Calculated properties

r2SCAN meta-GGA gives Ge2LaMgMn in I-4m2 a lightness (L*) of 75, a CIELAB a* of 0.00, a CIE 1976 b* coordinate of 2 and a colour coordinate C* (CIELAB) of 2.